{"formula": "low-density amorphous InGaZnO4 (4.75 g/cm³)", "case": "Zn atom (neighbours O at 1.90, 1.93 and 1.94 Å; H at 1.76 Å; nearest metal Zn at 2.92 Å; 1.76 Å from the defect) at interstitial H (charge 0; as H on metal; nearest metals Zn at 1.8 Å, Zn at 1.8 Å, In at 2.7 Å, Ga at 2.9 Å and In at 3.1 Å)", "xc": "LAK on r2SCAN geometries", "remark": "a learned potential made the glass; the structure isn't a minimum in HSE06; this form is never the stable one in HSE06", "integrated s spin density within the atom's PAW sphere [electrons]": -0.002, "p-projected spin density integrated over the atomic PAW sphere [electrons]": 0.019, "spin-up minus spin-down d occupation in the atom's PAW sphere [electrons]": 0.050}
{"formula": "amorphous Ga-Zn oxide (Ga:Zn = 1:1)", "case": "H atom (neighbours Ga at 1.73 Å (which has 3 O), Zn at 1.84 Å (3 O); nearest O at 2.63 and 2.65 Å) at an O vacancy holding one H (charge 0; as H on metal; the missing O was bonded to 2 Ga and 2 Zn; nearest metals Ga at 1.6 Å, Ga at 1.7 Å, Zn at 2.1 Å, Zn at 2.4 Å and Zn at 2.9 Å)", "xc": "LAK on r2SCAN geometries", "remark": "a learned potential made the glass; this form is never the stable one in HSE06", "integrated s spin density within the atom's PAW sphere [electrons]": 0.064}
{"formula": "amorphous In-Ga-Zn-O (In:Ga:Zn = 1:2:1)", "case": "Zn atom (neighbours O at 1.88, 1.93 and 1.93 Å; nearest metal Ga at 3.09 Å; 2.0 Å from the defect) at an O vacancy (charge +1; the missing O was bonded to 1 In, 1 Ga and 1 Zn; nearest metals Ga at 2.0 Å, Zn at 2.0 Å, In at 2.9 Å, Ga at 3.1 Å and Ga at 3.2 Å)", "xc": "LAK on r2SCAN geometries", "remark": "a learned potential made the glass; this form is never the stable one in HSE06", "integrated s spin density within the atom's PAW sphere [electrons]": 0.022, "p-projected spin density integrated over the atomic PAW sphere [electrons]": 0.032, "spin-up minus spin-down d occupation in the atom's PAW sphere [electrons]": 0.013}
{"formula": "amorphous Ga2O3 (a-Ga2O3)", "case": "Ga atom (neighbours O at 1.86, 1.87, 1.92, 1.92 and 2.23 Å; nearest metal Ga at 2.99 Å; 4.56 Å from the defect) at an O vacancy (charge +1; the missing O was bonded to 3 Ga; nearest metals Ga at 1.9 Å, Ga at 2.2 Å, Ga at 2.3 Å, Ga at 3.3 Å and Ga at 3.4 Å)", "xc": "HSE06 on r2SCAN geometries", "remark": "a learned potential made the glass; this form is never the stable one in HSE06", "integrated s spin density within the atom's PAW sphere [electrons]": 0.001, "p-projected spin density integrated over the atomic PAW sphere [electrons]": 0.000, "spin-up minus spin-down d occupation in the atom's PAW sphere [electrons]": 0.000}
{"formula": "a-In-Zn-O (cation ratio In:Zn = 1:3)", "case": "Zn atom (neighbours O at 1.90, 1.95 and 2.03 Å; nearest metal Zn at 2.66 Å; 2.04 Å from the defect) at an O vacancy (charge +1; the missing O was bonded to 1 In and 3 Zn; nearest metals Zn at 2.0 Å, Zn at 2.2 Å, In at 2.4 Å, Zn at 2.8 Å and Zn at 3.4 Å)", "xc": "r2SCAN", "remark": "a learned potential made the glass; it may ionize in a larger cell; this form is never the stable one in HSE06", "integrated s spin density within the atom's PAW sphere [electrons]": 0.022, "p-projected spin density integrated over the atomic PAW sphere [electrons]": 0.021, "spin-up minus spin-down d occupation in the atom's PAW sphere [electrons]": 0.029}
{"formula": "amorphous In-Zn oxide (In:Zn = 1:1)", "case": "O atom (neighbours Zn at 1.91 Å (which has 3 O), Zn at 1.95 Å (4 O), In at 2.12 Å (6 O); 2.74 Å from the defect) at interstitial H (charge 0; as H on metal; nearest metals Zn at 1.6 Å, Zn at 1.9 Å, In at 2.4 Å, Zn at 3.1 Å and Zn at 3.2 Å)", "xc": "r2SCAN", "remark": "a learned potential made the glass; the structure isn't a minimum in HSE06; this form is never the stable one in HSE06", "integrated s spin density within the atom's PAW sphere [electrons]": 0.003, "p-projected spin density integrated over the atomic PAW sphere [electrons]": 0.105}
{"formula": "amorphous In-Ga-Zn-O (In:Ga:Zn = 2:1:1)", "case": "In atom (neighbours O at 2.06, 2.15, 2.20, 2.22 and 2.52 Å; nearest metal Ga at 3.04 Å; 1.91 Å from the defect) with the most spin in its sphere at an O vacancy (charge +1; the missing O was bonded to 3 In and 1 Ga; nearest metals In at 1.9 Å, Ga at 2.2 Å, In at 2.7 Å, In at 3.4 Å and In at 3.6 Å)", "xc": "LAK on r2SCAN geometries", "remark": "a learned potential made the glass; this form is never the stable one in HSE06", "integrated s spin density within the atom's PAW sphere [electrons]": 0.068, "p-projected spin density integrated over the atomic PAW sphere [electrons]": 0.061, "spin-up minus spin-down d occupation in the atom's PAW sphere [electrons]": 0.013}
{"formula": "amorphous In-Ga oxide (In:Ga = 1:5)", "case": "H atom (neighbours Ga at 1.68 Å (which has 4 O), In at 2.00 Å (5 O); nearest O at 2.52 and 2.54 Å; H at 2.20 Å) at an O vacancy holding two H (charge +1; as two H on metals; the missing O was bonded to 1 In and 3 Ga; nearest metals Ga at 2.1 Å, Ga at 2.3 Å, In at 2.3 Å, Ga at 2.9 Å and In at 3.6 Å)", "xc": "LAK on r2SCAN geometries", "remark": "a learned potential made the glass; the structure isn't a minimum in HSE06; this form is never the stable one in HSE06", "integrated s spin density within the atom's PAW sphere [electrons]": 0.019}
{"formula": "amorphous In-Ga-Zn-O (In:Ga:Zn = 1:3:6)", "case": "O atom (neighbours Ga at 1.82 Å (which has 4 O), Ga at 1.86 Å (3 O), Zn at 1.99 Å (4 O); 2.97 Å from the defect) at an O vacancy holding one H (charge 0; as H on metal; the missing O was bonded to 1 In, 2 Ga and 1 Zn; nearest metals Ga at 1.7 Å, Ga at 1.9 Å, Zn at 1.9 Å, In at 2.6 Å and Ga at 3.2 Å)", "xc": "r2SCAN", "remark": "a learned potential made the glass; this form is never the stable one in HSE06", "integrated s spin density within the atom's PAW sphere [electrons]": 0.005, "p-projected spin density integrated over the atomic PAW sphere [electrons]": 0.072}
{"formula": "amorphous In-Ga oxide (In:Ga = 1:2)", "case": "Ga atom (neighbours O at 1.81, 1.83 and 1.84 Å; nearest metal In at 2.81 Å; 2.96 Å from the defect) at an O vacancy holding one H (charge 0; as H on metal; the missing O was bonded to 3 In and 1 Ga; nearest metals Ga at 1.8 Å, In at 2.2 Å, In at 2.4 Å, In at 2.8 Å and Ga at 3.0 Å)", "xc": "LAK on r2SCAN geometries", "remark": "a learned potential made the glass; this form is never the stable one in HSE06", "integrated s spin density within the atom's PAW sphere [electrons]": 0.052, "p-projected spin density integrated over the atomic PAW sphere [electrons]": 0.081, "spin-up minus spin-down d occupation in the atom's PAW sphere [electrons]": 0.019}
{"formula": "amorphous In-Ga-Zn oxide (In:Ga:Zn = 4:2:3)", "case": "O atom (neighbours Ga at 1.81 Å (which has 3 O), Zn at 1.98 Å (4 O), In at 2.11 Å (5 O); 3.19 Å from the defect) at an O vacancy (charge +1; the missing O was bonded to 1 In, 1 Ga and 1 Zn; nearest metals Ga at 1.9 Å, Zn at 2.4 Å, In at 2.5 Å, Zn at 2.9 Å and In at 3.5 Å)", "xc": "r2SCAN", "remark": "a learned potential made the glass; it may ionize in a larger cell; this form is never the stable one in HSE06", "integrated s spin density within the atom's PAW sphere [electrons]": 0.007, "p-projected spin density integrated over the atomic PAW sphere [electrons]": 0.048}
{"formula": "amorphous In-Ga-Zn-O (In:Ga:Zn = 1:3:2)", "case": "Zn atom (neighbours O at 1.92, 1.95 and 2.33 Å; H at 1.65 Å; nearest metal Zn at 2.90 Å; 1.65 Å from the defect) at an O vacancy holding one H (charge 0; as H on metal; the missing O was bonded to 1 In, 1 Ga and 1 Zn; nearest metals Zn at 1.8 Å, Ga at 1.8 Å, In at 2.5 Å, Ga at 3.1 Å and Zn at 3.2 Å)", "xc": "HSE06 on r2SCAN geometries", "remark": "a learned potential made the glass; this form is never the stable one in HSE06", "integrated s spin density within the atom's PAW sphere [electrons]": -0.001, "p-projected spin density integrated over the atomic PAW sphere [electrons]": 0.013, "spin-up minus spin-down d occupation in the atom's PAW sphere [electrons]": 0.013}
{"formula": "a-Ga-Zn-O (cation ratio Ga:Zn = 1:2)", "case": "O atom (neighbours Zn at 1.97 Å (which has 4 O), Zn at 1.98 Å (4 O), Zn at 1.99 Å (5 O), Zn at 2.06 Å (4 O); 2.74 Å from the defect) at an O vacancy (charge +1; the missing O was bonded to 1 Ga and 2 Zn; nearest metals Zn at 1.4 Å, Ga at 1.8 Å, Zn at 3.0 Å, Zn at 3.3 Å and Ga at 3.4 Å)", "xc": "HSE06 on r2SCAN geometries", "remark": "a learned potential made the glass; this form is never the stable one in HSE06", "integrated s spin density within the atom's PAW sphere [electrons]": 0.005, "p-projected spin density integrated over the atomic PAW sphere [electrons]": 0.049}
{"formula": "a-In-Ga-O (cation ratio In:Ga = 3:1)", "case": "Ga atom (neighbours O at 1.81, 1.83 and 1.89 Å; nearest metal In at 2.97 Å; 1.86 Å from the defect) with the most spin in its sphere at an O vacancy (charge +1; the missing O was bonded to 3 In and 1 Ga; nearest metals Ga at 1.9 Å, In at 2.1 Å, In at 2.4 Å, In at 2.5 Å and In at 3.7 Å)", "xc": "r2SCAN", "remark": "a learned potential made the glass; this form is never the stable one in HSE06", "integrated s spin density within the atom's PAW sphere [electrons]": 0.052, "p-projected spin density integrated over the atomic PAW sphere [electrons]": 0.072, "spin-up minus spin-down d occupation in the atom's PAW sphere [electrons]": 0.013}
{"formula": "amorphous In-Ga-Zn oxide (In:Ga:Zn = 5:1:6)", "case": "O atom (neighbours Zn at 1.94 Å (which has 4 O), Zn at 2.07 Å (5 O), Zn at 2.15 Å (5 O), In at 2.19 Å (5 O); 2.54 Å from the defect) at interstitial H (charge 0; as H on metal; nearest metals Zn at 1.8 Å, Zn at 1.8 Å, Zn at 1.8 Å, In at 2.9 Å and Zn at 3.3 Å)", "xc": "r2SCAN", "remark": "a learned potential made the glass; the structure isn't a minimum in HSE06; this form is never the stable one in HSE06", "integrated s spin density within the atom's PAW sphere [electrons]": 0.004, "p-projected spin density integrated over the atomic PAW sphere [electrons]": 0.114}
{"formula": "amorphous In-Ga-Zn-O (In:Ga:Zn = 1:1:4)", "case": "In atom (neighbours O at 2.09, 2.11, 2.18, 2.24 and 2.31 Å; nearest metal Zn at 3.09 Å; 5.22 Å from the defect) at an O vacancy (charge +1; the missing O was bonded to 2 Ga and 2 Zn; nearest metals Ga at 1.8 Å, Ga at 1.9 Å, Zn at 2.5 Å, Zn at 2.7 Å and Zn at 3.3 Å)", "xc": "r2SCAN", "remark": "a learned potential made the glass; it may ionize in a larger cell; this form is never the stable one in HSE06", "integrated s spin density within the atom's PAW sphere [electrons]": 0.006, "p-projected spin density integrated over the atomic PAW sphere [electrons]": 0.002, "spin-up minus spin-down d occupation in the atom's PAW sphere [electrons]": 0.001}
{"formula": "amorphous In-Ga-Zn-O (In:Ga:Zn = 3:1:1)", "case": "In atom (neighbours O at 2.04, 2.11, 2.12, 2.13 and 2.46 Å; nearest metal In at 3.33 Å; 2.45 Å from the defect) at an O vacancy (charge +1; the missing O was bonded to 2 In, 1 Ga and 1 Zn; nearest metals Ga at 1.9 Å, In at 2.4 Å, In at 2.5 Å, Zn at 2.5 Å and In at 3.6 Å)", "xc": "HSE06 on r2SCAN geometries", "remark": "a learned potential made the glass; it may ionize in a larger cell; this form is never the stable one in HSE06", "integrated s spin density within the atom's PAW sphere [electrons]": 0.007, "p-projected spin density integrated over the atomic PAW sphere [electrons]": 0.001, "spin-up minus spin-down d occupation in the atom's PAW sphere [electrons]": 0.000}
{"formula": "a-In-Zn-O (cation ratio In:Zn = 1:2)", "case": "In atom (neighbours O at 2.10, 2.16, 2.19, 2.20 and 2.23 Å; nearest metal Zn at 2.95 Å; 2.63 Å from the defect) at an O vacancy holding one H (charge 0; as H on metal; the missing O was bonded to 1 In and 3 Zn; nearest metals In at 1.9 Å, Zn at 1.9 Å, In at 2.4 Å, In at 2.6 Å and Zn at 3.2 Å)", "xc": "LAK on r2SCAN geometries", "remark": "a learned potential made the glass; it may ionize in a larger cell; this form is never the stable one in HSE06", "integrated s spin density within the atom's PAW sphere [electrons]": 0.000, "p-projected spin density integrated over the atomic PAW sphere [electrons]": 0.000, "spin-up minus spin-down d occupation in the atom's PAW sphere [electrons]": 0.002}
{"formula": "amorphous In-Ga-Zn-O (In:Ga:Zn = 3:1:2)", "case": "O atom (neighbours Ga at 1.86 Å (which has 4 O), Zn at 2.06 Å (4 O), In at 2.12 Å (3 O), In at 2.38 Å (6 O); 4.01 Å from the defect) at an O vacancy holding one H (charge 0; as H on metal; the missing O was bonded to 3 In; nearest metals In at 2.0 Å, In at 2.2 Å, In at 2.4 Å, Zn at 3.4 Å and Zn at 3.5 Å)", "xc": "r2SCAN", "remark": "a learned potential made the glass; it may ionize in a larger cell; this form is never the stable one in HSE06", "integrated s spin density within the atom's PAW sphere [electrons]": 0.012, "p-projected spin density integrated over the atomic PAW sphere [electrons]": 0.051}
{"formula": "amorphous Ga-Zn oxide (Ga:Zn = 2:1)", "case": "O atom (neighbours Ga at 1.86 Å (which has 5 O), Zn at 1.90 Å (4 O), Zn at 1.92 Å (3 O); 5.41 Å from the defect) at an O vacancy holding one H (charge 0; as H on metal; the missing O was bonded to 2 Ga and 1 Zn; nearest metals Zn at 1.8 Å, Ga at 1.8 Å, Ga at 2.4 Å, Ga at 3.0 Å and Ga at 3.3 Å)", "xc": "HSE06 on r2SCAN geometries", "remark": "a learned potential made the glass; this form is never the stable one in HSE06", "integrated s spin density within the atom's PAW sphere [electrons]": 0.007, "p-projected spin density integrated over the atomic PAW sphere [electrons]": 0.042}
{"formula": "amorphous In-Ga-Zn-O (In:Ga:Zn = 1:4:1)", "case": "Zn atom (neighbours O at 1.98, 2.02, 2.07, 2.09 and 2.26 Å; nearest metal Zn at 2.87 Å; 4.93 Å from the defect) at an O vacancy (charge +1; the missing O was bonded to 1 In and 2 Ga; nearest metals In at 1.4 Å, Ga at 1.8 Å, Ga at 3.2 Å, Ga at 3.3 Å and Ga at 3.4 Å)", "xc": "LAK on r2SCAN geometries", "remark": "a learned potential made the glass; this form is never the stable one in HSE06", "integrated s spin density within the atom's PAW sphere [electrons]": 0.003, "p-projected spin density integrated over the atomic PAW sphere [electrons]": 0.003, "spin-up minus spin-down d occupation in the atom's PAW sphere [electrons]": 0.002}
{"formula": "amorphous In-Ga-Zn-O (In:Ga:Zn = 4:1:1)", "case": "In atom (neighbours O at 2.04, 2.07, 2.10, 2.12 and 2.23 Å; nearest metal In at 3.19 Å; 2.45 Å from the defect) at an O vacancy (charge +1; the missing O was bonded to 3 In and 1 Zn; nearest metals In at 2.0 Å, In at 2.3 Å, Zn at 2.4 Å, In at 2.4 Å and Zn at 3.2 Å)", "xc": "HSE06 on r2SCAN geometries", "remark": "a learned potential made the glass; it may ionize in a larger cell; this form is never the stable one in HSE06", "integrated s spin density within the atom's PAW sphere [electrons]": 0.004, "p-projected spin density integrated over the atomic PAW sphere [electrons]": -0.001, "spin-up minus spin-down d occupation in the atom's PAW sphere [electrons]": 0.000}
{"formula": "amorphous In2O3 (a-In2O3)", "case": "In atom (neighbours O at 2.04, 2.05, 2.07 and 2.14 Å; nearest metal In at 3.38 Å; 2.38 Å from the defect) at an O vacancy (charge +1; the missing O was bonded to 4 In; nearest metals In at 2.0 Å, In at 2.3 Å, In at 2.4 Å, In at 2.8 Å and In at 4.0 Å)", "xc": "HSE06 on r2SCAN geometries", "remark": "a learned potential made the glass; it may ionize in a larger cell; this form is never the stable one in HSE06", "integrated s spin density within the atom's PAW sphere [electrons]": 0.004, "p-projected spin density integrated over the atomic PAW sphere [electrons]": 0.002, "spin-up minus spin-down d occupation in the atom's PAW sphere [electrons]": 0.003}
{"formula": "a-Ga-Zn-O (cation ratio Ga:Zn = 1:5)", "case": "Zn atom (neighbours O at 1.93, 1.95 and 1.96 Å; nearest metal Ga at 2.67 Å; 4.94 Å from the defect) at an O vacancy holding one H (charge 0; as H on metal; the missing O was bonded to 1 Ga and 2 Zn; nearest metals Zn at 1.8 Å, Zn at 2.1 Å, Zn at 2.7 Å, Zn at 2.8 Å and Ga at 2.8 Å)", "xc": "r2SCAN", "remark": "a learned potential made the glass; the structure isn't a minimum in HSE06; this form is never the stable one in HSE06", "integrated s spin density within the atom's PAW sphere [electrons]": 0.047, "p-projected spin density integrated over the atomic PAW sphere [electrons]": 0.052, "spin-up minus spin-down d occupation in the atom's PAW sphere [electrons]": 0.009}